We ran HSE06 on a P-on-Zn substitution (P$_\text{Zn}$) in MgZnO$_2$ (Pmc2$_1$) (alloy with ordered site occupancies) (remark: this charge state isn't settled) and found that its P–O nearest-neighbour bond length for charge +3 is 1.56 angstrom, its off-center distance of the P dopant, charge state +3 is 0.06 angstrom, its P–O nearest-neighbour bond length for charge +1 is 1.65 angstrom and its off-center distance of the P dopant, charge state +1 is 0.10 angstrom.